formula & case & method & remark & result \\
\hline
OH/H-terminated Si(100)-(2×1) (one of each per dimer, all OH on the same side of the row) after replacement of 0.8 OH per nm² by Cl & recoil ejection of SiCl from the surface, single 10.16 eV recoil event, entire SiCl fragment knocked perpendicularly away from the surface, initially held by 3 Si–Si bonds with its Si atom 2.10 Å lower than the highest atom, lateral cell area 1.18 nm², 0 K & r2SCAN molecular dynamics & - & rise in potential energy 10.3 fs into the simulation 1.09 eV; rise in potential energy 19.3 fs into the simulation 2.73 eV; rise in potential energy 31.3 fs into the simulation 4.60 eV; rise in potential energy 46.3 fs into the simulation 5.92 eV; rise in potential energy 62.8 fs into the simulation 6.68 eV; rise in potential energy 85.3 fs into the simulation 7.58 eV \\
O-covered W(110) (14.2 O nm⁻², added to the bare surface) & one impact of a neutral 15 eV Ar atom, incident along the normal, aimed at a point 0.1 Å from the middle of the widest gap between the top atoms, on a line that passes 1.47 Å from O 1.2 Å above the top and 1.59 Å from O 1.2 Å above the top, slab at 0 K, depths below the host's highest atom, negative above it & r2SCAN molecular dynamics & one trajectory, not a mean & rise in potential energy 1.3 fs into the simulation -0.03 eV; rise in potential energy 8.9 fs into the simulation 0.15 eV; rise in potential energy 16.6 fs into the simulation 1.53 eV; rise in potential energy 26.3 fs into the simulation 6.59 eV; rise in potential energy 45.3 fs into the simulation 10.91 eV; rise in potential energy 47.5 fs into the simulation 10.65 eV \\
amorphous HfO2 with 6.7 OH per nm², then modified (OH replaced by F: 1.7 per nm²) & recoil ejection of HfF from the surface, kick along the outward normal to the group HfF as a whole, which has 5 Hf-O bonds to the surface and whose Hf lies 3.22 Å below the highest atom, 1.19 nm² cell at 0 K, one trajectory after a recoil of 17.91 eV & r2SCAN molecular dynamics & may be off, as the trajectory didn't conserve energy well; a learned potential made the glass & rise in potential energy 13.3 fs into the simulation 1.85 eV; rise in potential energy 26.8 fs into the simulation 4.49 eV; rise in potential energy 41.8 fs into the simulation 6.16 eV; rise in potential energy 58.3 fs into the simulation 7.89 eV; rise in potential energy 77.8 fs into the simulation 9.50 eV; rise in potential energy 101.8 fs into the simulation 10.99 eV \\
α-quartz SiO2(0001) with 9.7 geminal silanols per nm², after 6.3 exchanges per nm² of OH for Cl & one impact of a neutral 50 eV Ar atom, incident along the normal, on a line that passes 1.52 Å from Cl 0.7 Å above the top and 1.33 Å from O 2.2 Å below the top, slab at 0 K, depths below the host's highest atom, negative above it & r2SCAN molecular dynamics & the total energy wasn't well conserved; one trajectory, not a mean & rise in potential energy 27 fs into the simulation 6.95 eV; rise in potential energy 31.9 fs into the simulation 6.33 eV; rise in potential energy 41.8 fs into the simulation 12.53 eV; rise in potential energy 49.9 fs into the simulation 11.98 eV; rise in potential energy 104.9 fs into the simulation 27.79 eV; rise in potential energy 278.9 fs into the simulation 17.74 eV \\
ruthenium (0001) (clean starting surface, added oxygen coverage 4.0 nm⁻²) & recoil ejection of Ru from the surface, Ru kicked along the outward surface normal with 9.804 eV, bonded by 9 Ru-Ru and 1 Ru-O bonds, 1.13 Å beneath the topmost atom, 0.76 nm² supercell, T = 0 K, single trajectory & r2SCAN molecular dynamics & - & rise in potential energy 127.15 fs into the simulation 8.12 eV; rise in potential energy 163.15 fs into the simulation 8.49 eV \\
bare amorphous Al2O3 & one impact of a neutral 50 eV Ar atom, incident along the normal, aimed at a point 0.1 Å from the highest Al atom, on a line that passes 0.10 Å from Al 0.5 Å below the top and 1.69 Å from O at the top, slab at 0 K, depths below the host's highest atom, negative above it & r2SCAN molecular dynamics & one trajectory, not a mean; a learned potential made the glass & rise in potential energy 0.8 fs into the simulation -0.03 eV; rise in potential energy 5 fs into the simulation -0.03 eV; rise in potential energy 9.2 fs into the simulation 0.24 eV; rise in potential energy 13.4 fs into the simulation 2.52 eV; rise in potential energy 18.6 fs into the simulation 23.04 eV; rise in potential energy 19.5 fs into the simulation 24.39 eV \\
bare TiN(100) & one impact of a neutral 35 eV Ar atom, incident along the normal, aimed at a point 0.1 Å from the middle of the widest gap between the top atoms, on a line that passes 1.40 Å from N at the top and 1.58 Å from N at the top, slab at 0 K, depths below the host's highest atom, negative above it & r2SCAN molecular dynamics & one trajectory, not a mean & rise in potential energy 234.7 fs into the simulation 11.44 eV \\
(2×1)-reconstructed Si₀.₅Ge₀.₅(100) surface with every dimer atom capped by a single Cl & one impact of a neutral 15 eV Ar atom, incident along the surface normal, impact point 0.1 Å from the centre of the widest gap among the topmost atoms, path 1.85 Å from Ge at 1.2 Å below the top and 0.23 Å from Ge at 2.5 Å below the top, substrate at 0 K, depths relative to the highest host atom, positive downward & r2SCAN molecular dynamics & one trajectory, not a mean & rise in potential energy 48.1 fs into the simulation 1.01 eV; rise in potential energy 56.2 fs into the simulation 3.33 eV; rise in potential energy 71.6 fs into the simulation 11.19 eV; rise in potential energy 101.1 fs into the simulation 7.47 eV; rise in potential energy 155.1 fs into the simulation 9.79 eV; rise in potential energy 191.1 fs into the simulation 10.03 eV \\
AlN(10-10), with one NH2 on each top Al and one H on each top N & recoil ejection of H from the surface, kick along the outward normal to the H atom, which has 1 H-N bond to the surface and is outermost, 0.93 nm² cell at 0 K, one trajectory after a recoil of 5.518 eV & r2SCAN molecular dynamics & - & rise in potential energy 1.77 fs into the simulation 1.93 eV; rise in potential energy 4.25 fs into the simulation 4.00 eV; rise in potential energy 9.01 fs into the simulation 4.79 eV; rise in potential energy 15.47 fs into the simulation 4.98 eV; rise in potential energy 22.55 fs into the simulation 5.05 eV \\
free sheet of graphene & one impact of a neutral 25 eV F atom, incident along the normal, aimed at a point 0.1 Å from the highest C atom, on a line that passes 0.10 Å from C at the top and 1.36 Å from C at the top, slab at 0 K, depths below the host's highest atom, negative above it & r2SCAN molecular dynamics & one trajectory, not a mean & rise in potential energy 63.1 fs into the simulation 16.54 eV; rise in potential energy 103.6 fs into the simulation 12.82 eV; rise in potential energy 144.6 fs into the simulation 10.19 eV \\
oxygen-modified monolayer MoS₂ with 8.6 O per nm² & recoil ejection of SO from the surface, single trajectory, recoil energy 3.075 eV, whole SO group kicked along the outward surface normal, 2 S–O bonds to the surface, group's S atom 3.25 Å below the topmost atom, 1.40 nm² cell, 0 K & r2SCAN molecular dynamics & may be off, as the trajectory didn't conserve energy well & rise in potential energy 15.52 fs into the simulation 0.53 eV; rise in potential energy 33.97 fs into the simulation 0.86 eV; rise in potential energy 53.7 fs into the simulation 0.99 eV; rise in potential energy 74.37 fs into the simulation 0.99 eV; rise in potential energy 95.37 fs into the simulation 1.11 eV; rise in potential energy 119.37 fs into the simulation 1.32 eV \\
molybdenum (100) (clean starting surface, added fluorine coverage 5.1 nm⁻²) & recoil ejection of MoF from the surface, MoF with its shared ligands kicked outward normal to the surface, its Mo bonded to 9 surface Mo atoms and its F atoms making 1 bonds to surface Mo, Mo 1.48 Å under the uppermost atom, 0.79 nm², 0 K, one run at 7.331 eV recoil & r2SCAN molecular dynamics & - & rise in potential energy 186.34 fs into the simulation 6.40 eV; rise in potential energy 238.65 fs into the simulation 6.62 eV \\